{"formula": "cubic Hf4BC3", "sg": "No. 221", "xc": "r2SCAN", "calculated band gap E_g [eV]": 0.00}
{"formula": "tetragonal Pd2RhFe", "sg": "No. 123", "xc": "r2SCAN", "calculated band gap E_g [eV]": 0.00}
{"formula": "Cu2CaGeTe4", "sg": "I-42m", "xc": "r2SCANh", "calculated band gap E_g [eV]": 1.30}
{"formula": "monoclinic HfIn2SiO7", "sg": "No. 8", "case": "-0.8% axial strain in the [001] direction", "xc": "evGW@r2SCAN", "calculated band gap E_g [eV]": 5.50}